Calculated properties

HSE06 on r2SCAN geometries run on amorphous InGaZnO4, O atom (bonded to 2 Ga and 1 Zn; 2.83 Å from the defect) at interstitial H (charge -1; as H on metal; nearest metals Zn at 1.6 Å, In at 2.1 Å, Zn at 2.8 Å, In at 3.0 Å and Ga at 3.3 Å) (remark: such values missed their lab check; a learned potential made the glass; usually not the lowest form at this charge) finished: oxygen-17 quadrupolar coupling C_Q = -3.61 MHz